* RhAl (Pm-3m), randomly distributed Mg_Al substitutional defects, c = 6.1/100 per lattice site, or 12% relative to Al sites only, static ions, directional average: PBEsol + Kubo-Greenwood (remark: over 15% unsure, as the sampled cells differ; the extrapolation to zero broadening is over 20% unsure; the cells have too few levels near the Fermi level for a sure extrapolation; may be somewhat high, as the method gives the perfect crystal a resistivity too) residual (zero-temperature) resistivity 4.6 μΩ-cm, specific residual resistivity of the defects ρ0/c 0.75 μΩ cm per % of sites
* In-Zn-O in the amorphous phase (In:Zn at. ratio 1:5), Zn atom (bonded to 4 O; 3.29 Å from the defect) at an O vacancy with one H 4.0 Å away (charge -1; as H on metal; the missing O was bonded to 4 Zn; the metals nearest to the vacant site are In at 1.9 Å, Zn at 2.0 Å, Zn at 2.0 Å, Zn at 2.0 Å and In at 3.2 Å): HSE06 on r²SCAN geometries (remark: such values missed their lab check; a learned potential made the glass; it may ionize in a larger cell; metals trap two of the electrons, and in HSE06 such forms are almost never as stable as charge +1; the sign means little, as η is near 1) ⁶⁷Zn C_Q 16.0 MHz
* initially clean TiN(100) surface with O added to a coverage of 8.4 × 10¹⁴ cm⁻², recoil ejection of TiO from the surface, kick along the outward normal to the entire TiO group with the ligands it shares with neighbours, 5 Ti–N and 1 O–Ti surface bonds, Ti 1.80 Å beneath the top atom, cell area 0.71 nm², 0 K: r²SCAN+rVV10 on r²SCAN geometries (remark: not checked against measurements) single-point removal energy of neutral TiO with no geometry optimization 10.62 eV
* HfO2, recoiling Hf atom, monoclinic baddeleyite structure, axes a < b < c, β = 99°, bonded to 7 O, 192-atom cell at 0 K, kicked about 3° off the line of one of its bonds, away from that neighbour, 16° from pointing at a bonded neighbour, 68° from the c axis, on a line that passes 0.6 Å from the O atom 2.1 Å ahead, one trajectory after a recoil of 61.6 eV: r²SCAN molecular dynamics kinetic energy of the primary knock-on atom at 1041.82 fs 0.17 eV, kinetic energy of the primary knock-on atom at 1563.05 fs 0.23 eV
* amorphous In-Ga oxide (In:Ga = 1:1), O atom (neighbours Ga at 1.85 Å (which has 4 O), In at 2.00 Å (5 O), In at 2.03 Å (5 O); 2.68 Å from the defect) at an O vacancy holding one H (charge +1; as H on metal; the missing O was bonded to 3 In and 1 Ga; nearest metals Ga at 1.9 Å, In at 2.3 Å, In at 2.6 Å, In at 2.7 Å and Ga at 3.6 Å): r2SCAN meta-GGA (remark: not checked against measurements; a learned potential made the glass; without the cell's charged background, about 0.2 eV higher per unit of positive charge; with the core hole its sign may differ) initial-state O 1s core-level shift (CLS) from the mean O binding energy in the defect-free film 0.28 eV, defect-induced initial-state shift in the O 1s binding energy of the same atom 0.55 eV
* NbSi2 (P6_222), interstitial H (H_i) diffusion: RPBE on rescaled r²SCAN geometries (remark: not checked against measurements) migration energy Em along [001] excluding zero-point energy 0.43 eV, diffusion barrier along [001] with r2SCAN zero-point correction 0.42 eV
* bare TiSi2 (001) substrate (C54 phase), reacted Co(CO)3(NO) (split into C3CoO3 (on Si and Ti), N (on Si and Ti) and O (on Si and Ti)), at a coverage of 0.64/nm²: r²SCAN on r²SCAN+rVV10 geometries (remark: the thin slab distorts; the surface is metastable, as it has a lower form; other products may be lower) Φ (with adsorbate) 4.44 eV
* hydrolysis of the Si–O bond in the SiO2 cluster model Si(OSiH3)F2-OSiH3 by H2O in aqueous solution, associative pathway in pure water, 2 extra explicit H2O: DLPNO-CCSD(T)/CBS//B3LYP-D4 plus ωB97M-V/SMD solvation (remark: this method missed its lab check) G_rel of the reactant complex (RC) at 25 °C, with the infinitely separated reactants set to zero 32.5 kJ/mol, relative Gibbs energy of TS1 (Si-O formation, 25 °C, separated reactants taken as zero) 50.5 kJ/mol, ΔG(INT1, adduct) at 25 °C relative to separated reactants 34.0 kJ/mol, ΔG(separated reactants → TS2) at 25 °C (H transfer) 71.7 kJ/mol, G(INT2, adduct) − G(separated reactants) at 25 °C 54.4 kJ/mol, Int3 adduct free energy vs. free reactants (25 °C) 57.1 kJ/mol
* Al3O3N glass, reaction Al-O + H2 → Al-H + H-O of one molecule with one Al-O bond, single reaction site picked for a low TS: breaking bond 1.9 Å, first shell of attacked Al 5 O, first shell of leaving O 3 Al, angles to the bond at leaving atom 122° and 145°: PBE0-D3(BJ) on r²SCAN+rVV10 geometries (remark: a learned potential made the glass) calculated zone-centre energy gap of the cell prior to the molecule's arrival 5.35 eV
* the reaction IrO(CH2CHCHCH2)* → Ir(CH2CHCHCH2)* + O* on Ir(100): RPBE//rev-vdW-DF2 (remark: this method puts whole depositions too far uphill) ΔE_rxn (species adsorbed separately) -0.27 eV
* α-GaN, (As_N + P_N) complex, charge +1, spin 1/2, about C1 symmetry, nucleus: N with 4 Ga at 1.92 to 1.97 Å, 3.32 Å from the atom with the most spin: r²SCAN on HSE06 geometries CQ(¹⁴N) 0.30 MHz, Voronoi spin population of the atom 0.068 electrons
* wurtzite AlN (P63mc), Ge on Al's site next to a vacancy of N, charge +1, spin 1/2, about Cs symmetry, nucleus: Al with 4 N at 1.88 to 1.90 Å, 6.17 Å from the atom with the most spin, mean of 2 alike: r²SCAN on HSE06 geometries (remark: the isotropic part lacks core polarization) a_iso(²⁷Al) 12.9 MHz, ²⁷Al anisotropic hyperfine constant b (A∥ = a + 2b) 1.37 MHz